SrAl2ZrO6 (space group R32) / PET-OMat-S (machine-learned potential) / volume 10.5 Å³ per atom
InAlO3 (space group P63/mmc, no. 194), ε_biax = +1.5% in the (0001) plane / HSE06@PBE / calculated smallest direct gap 4.207 eV